Computed values

Crystal, Symmetry, System, Functional, ε_s (AMSET input), Effective polar-optical-phonon (POP) energy [meV]
Rb2Sb6Sn2Zn3, "I-43m, no. 217", "temperature: 600, bands: hse06, carriers: holes, doping: 19", phonons at Γ and the response to a field (r²SCAN), 24.4, 12
CuBeAuSiTe4, I-4, "temperature: 600, bands: hse06, carriers: electrons, doping: 19", phonons at Γ and the response to a field (r²SCAN+rVV10), 13.2, 20
Zn4SiO6, P3, "temperature: 300, bands: hse06, carriers: electrons, doping: 19", phonons at Γ and the response to a field (r²SCAN), 8.1, 50
STe5, "C2, no. 5", "temperature: 300, bands: hse06, carriers: holes, doping: 19", phonons at Γ and the response to a field (r²SCAN+rVV10), 30.1, 14
Bi4O8TeY2, "P4/mmm, no. 123", "temperature: 900, bands: hse06, carriers: electrons, doping: 19", phonons at Γ and the response to a field (r²SCAN), 29.2, 36
Bi2Nb3Te5, "I-43m, no. 217", "temperature: 600, bands: hse06, carriers: holes, doping: 19", phonons at Γ and the response to a field (r²SCAN+rVV10), 27.8, 19
PbSe4Sn3, "Pm, no. 6", "temperature: 900, bands: hse06, carriers: electrons, doping: 19", phonons at Γ and the response to a field (r²SCAN+rVV10), 34.0, 20
rutile GeO2, -, "temperature: 300, bands: hse06, carriers: electrons, doping: 19", phonons at Γ and the response to a field (r²SCAN), 12.9, 83
stannite Cu2SiTe4Zn, "I-42m, no. 121", "temperature: 900, bands: hse06, carriers: electrons, doping: 19", phonons at Γ and the response to a field (r²SCAN), 12.9, 24
ZnSnTe2, R3m, "temperature: 600, bands: hse06, carriers: holes, doping: 19", phonons at Γ and the response to a field (r²SCAN+rVV10), 18.6, 14
CuAgP4, P21/c, "temperature: 600, bands: hse06, carriers: holes, doping: 19", phonons at Γ and the response to a field (r²SCAN), 14.6, 14
half-Heusler FeSbTa, "F-43m, no. 216", "temperature: 900, bands: hse06, carriers: holes, doping: 19", phonons at Γ and the response to a field (r²SCAN), 34.2, 43
ordered Hg0.25Cd0.75Sb0.75As0.5P0.75, "P1, no. 1", -, phonons at Γ and the response to a field (r²SCAN), 21.6, 11
O3Sc2, "R-3c, no. 167", "temperature: 900, bands: hse06, carriers: electrons, doping: 19", phonons at Γ and the response to a field (r²SCAN), 19.0, 86
In4Se3, "Pnnm, no. 58", "temperature: 600, bands: hse06, carriers: electrons, doping: 19", phonons at Γ and the response to a field (r²SCAN), 25.8, 15
SnGeTe2, Pmc21, -, phonons at Γ and the response to a field (r²SCAN), 23.0, 14
In4Te2S, Pnnm, "temperature: 600, bands: hse06, carriers: holes, doping: 19", phonons at Γ and the response to a field (r²SCAN+rVV10), 30.3, 13
Br9Cs3Sb2, "P-3m1, no. 164", "temperature: 300, bands: hse06, carriers: holes, doping: 19", phonons at Γ and the response to a field (r²SCAN+rVV10), 11.0, 16
BiSb3Zn2, "P41, no. 76", "temperature: 900, bands: hse06, carriers: electrons, doping: 19", phonons at Γ and the response to a field (r²SCAN), 15.3, 16
CuHf2IrSn2, "I-42d, no. 122", "temperature: 600, bands: hse06, carriers: electrons, doping: 19", phonons at Γ and the response to a field (r²SCAN), 23.8, 24
CsGaP2, "P21, no. 4", "temperature: 900, bands: hse06, carriers: electrons, doping: 19", phonons at Γ and the response to a field (r²SCAN), 9.4, 18
AsHgP, "P41212, no. 92", "temperature: 600, bands: hse06, carriers: holes, doping: 19", phonons at Γ and the response to a field (r²SCAN+rVV10), 19.6, 9
Bi2SeS2, Pnma, -, phonons at Γ and the response to a field (r²SCAN+rVV10), 62.0, 23
GeSbTe3, Pc, -, phonons at Γ and the response to a field (r²SCAN+rVV10), 22.2, 11
ScSe2Tl, "R-3m, no. 166", "temperature: 300, bands: hse06, carriers: electrons, doping: 19", phonons at Γ and the response to a field (r²SCAN+rVV10), 25.7, 22
Ag2CdP8, "P21/c, no. 14", "temperature: 300, bands: hse06, carriers: holes, doping: 19", phonons at Γ and the response to a field (r²SCAN+rVV10), 16.5, 10
LiMoO2, "P-1, no. 2", "temperature: 900, bands: hse06, carriers: electrons, doping: 19", phonons at Γ and the response to a field (r²SCAN), 19.9, 62
alpha-As2Te3, "C2/m, no. 12", "temperature: 300, bands: hse06, carriers: holes, doping: 19", phonons at Γ and the response to a field (r²SCAN+rVV10), 90.3, 16
ordered PbAs0.25P0.75, "P-1, no. 2", -, phonons at Γ and the response to a field (r²SCAN+rVV10), 18.6, 22
Ag2O2Zn, "P21/c, no. 14", -, phonons at Γ and the response to a field (r²SCAN), 9.9, 39
rhombohedral AgBiSe2, "R-3m, no. 166", -, phonons at Γ and the response to a field (r²SCAN), 83.6, 17
Au3Cu3Se8Ta2, "R3m, no. 160", -, phonons at Γ and the response to a field (r²SCAN), 6.0, 14